* LiC5H3O2N4·2H2O in P1, triclinic: r²SCAN+rVV10 electrons per atom (filled shells, C 2p) 2.1, band centre from the valence band top (filled shells, C 2p) -6.02 eV, electrons per atom (filled shells, O 2p) 4.9, band centre from the valence band top (filled shells, O 2p) -4.20 eV, electrons per atom (filled shells, N 2p) 3.6, band centre from the valence band top (filled shells, N 2p) -5.07 eV
* Cs2H6TeO6Cl2 in P21/c: r²SCAN field gradient Vzz (Cs) 4.18 ×10²¹ V/m², field gradient's asymmetry (Cs) 0.69, quadrupole coupling size (Cs) 0.347 MHz, highest NQR line (Cs) 0.071 MHz, field gradient Vzz (Te) -5.09 ×10²¹ V/m², field gradient's asymmetry (Te) 0.53
* Al3Hf3Ni2Rh in P-62m, hexagonal: r²SCAN mean Bader charge (Hf) 1.55 e, mean Bader charge (Ni) -2.42 e, mean Bader charge (Rh) -3.50 e, mean Bader charge (Al) 1.23 e
* EuNi2PSi in I4mm, tetragonal: r²SCAN calculated band gap 0.00 eV
* NaRu2O4 in Pnma, 99Ru Mössbauer spectrum: r²SCAN mean isomer shift against Ru metal -0.46 mm/s
* K3O8RuTl3 in C2/m, monoclinic: r²SCAN energy of formation -1.19 eV/atom
* Ti3TaZn2 in Pmmm: r²SCAN elastic constant (C44) 108 GPa, elastic constant (C55) 68.9 GPa, elastic constant (C66) 83.9 GPa
* TiTa2W in P4/mmm: r²SCAN elastic constant (C11) 301 GPa, elastic constant (C12) 142 GPa, elastic constant (C13) 152 GPa, elastic constant (C33) 286 GPa, elastic constant (C44) 70.1 GPa, elastic constant (C66) 71.2 GPa
* Er5NiPb3 in P63/mcm: r²SCAN states at Fermi level with spin-orbit coupling 0.73 per eV per atom
* BiCCaFO4 in Pcca, orthorhombic: r²SCAN electrons per atom (filled shells, Bi 6s) 1.8, band centre from the valence band top (filled shells, Bi 6s) -8.63 eV, electrons per atom (filled shells, Bi 6p) 1.3, band centre from the valence band top (filled shells, Bi 6p) -3.75 eV, electrons per atom (filled shells, C 2p) 1.4, band centre from the valence band top (filled shells, C 2p) -5.94 eV
* Ni2In-type CoMnSi in P63/mmc, hexagonal: r²SCAN width of hyperbolic range 0.00 eV, mean interband ε2 from 800 to 2500 nm 39
* Ag2FeInO4 in P-3m1, trigonal: r²SCAN+U mean electron mass 0.42 m_e
* Rb2BeAsH in P21/m: r²SCAN+rVV10 nearest neighbours (Be–H) 1.48 Å, nearest neighbours (Be–As) 2.22 Å, nearest neighbours (Rb–H) 2.90 Å
* F8GaNa2V in Cmmm, orthorhombic: r²SCAN+U Curie Weiss temperature -0.62 K
* Bi5Ga2O12 in C2/m, monoclinic: r²SCAN net moment 0.05 μB/atom
* Ca2LaPaS6 in R3, rhombohedral: r²SCAN+rVV10 shifted to the HSE06 gap onset of direct absorption at 1 per μm 3.43 eV, calculated onset above band gap 0.07 eV, onset of direct absorption at 10 per μm 3.64 eV, direct absorption at 589 nm 0.00 per μm, efficiency of an ideal solar cell 0.5 μm thick by direct absorption 1.5 %
* HfRhSc2 in P4/mmm, tetragonal: r²SCAN electrons per atom (filled shells, Sc 3d) 1.8, band centre from the Fermi level (filled shells, Sc 3d) -1.87 eV, electrons per atom (filled shells, Hf 5d) 3.2, band centre from the Fermi level (filled shells, Hf 5d) -1.02 eV, electrons per atom (filled shells, Rh 4d) 8.4, band centre from the Fermi level (filled shells, Rh 4d) -2.89 eV
* AgBaIn2 in R3m, rhombohedral: r²SCAN states at the Fermi level per eV per atom of its element (Ba 5d) 0.52, states at the Fermi level per eV per atom of its element (Ag 4d) 0.049, states at the Fermi level per eV per atom of its element (In 5s) 0.048, states at the Fermi level per eV per atom of its element (In 5p) 0.48
* MgNiAl5 in P4/mmm: r²SCAN wavelength (dip in reflectance) 390 nm, reflectance (dip in reflectance) 65 %
* PtRuV2 in C2/m, monoclinic: r²SCAN elastic constant (C44) 97.4 GPa, elastic constant (C55) 93.4 GPa, elastic constant (C66) 111 GPa, elastic constant (C15) 1.9 GPa, elastic constant (C25) -2.8 GPa, elastic constant (C35) -1.4 GPa
* O6Pu2Tl in P312, trigonal: r²SCAN+U energy above hull 247 meV/atom, density 9.85 g/cm³
* MgCu2Zn in P4/mmm: r²SCAN interband ε2 (0.5 eV) 14, interband ε2 (0.75 eV) 19, interband ε2 (1 eV) 9.6, interband ε2 (1.25 eV) 6.0, interband ε2 (1.5 eV) 4.7, interband ε2 (2 eV) 5.0
* F7Li4Zn in Cm, monoclinic: r²SCAN net moment 0.08 μB/atom
* Mg3Ni2Y3 in C2/m, monoclinic: r²SCAN absorption of a small sphere in water (400 to 700 nm) 20 μm²/μm³, absorption of a small sphere in water (700 to 1350 nm) 7.1 μm²/μm³
* GaNi4V in C2/m, monoclinic: r²SCAN energy of formation -0.24 eV/atom
* LiHoS2 in R-3m: r²SCAN shifted to the HSE06 gap refractive index at long wavelengths 2.31, electronic permittivity 5.35, refractive index at 589 nm 2.42, birefringence at long wavelengths 0.093, birefringence at 589 nm 0.114, Abbe number 16
* Rb2Se3Ti in P-1, triclinic: r²SCAN+rVV10 mean electron mass 9.10 m_e
* ordered PtBr0.5Cl0.5 in R3m, rhombohedral: r²SCAN+rVV10 hole mass (in the ab plane) 0.47 m_e, hole mass (along c) 0.35 m_e
* BGaO4Sn in Pnma, orthorhombic: HSE06 calculated band gap 3.96 eV
* AlGe4Pt3Sr2 in P-4m2, tetragonal: r²SCAN absorption of a small sphere in water (400 to 700 nm) 22 μm²/μm³, absorption of a small sphere in water (700 to 1350 nm) 6.7 μm²/μm³
* TiIrZn in Cmcm: r²SCAN calculated band gap 0.00 eV
* BaCo8P4 in I4/m: r²SCAN net moment 0.00 μB/atom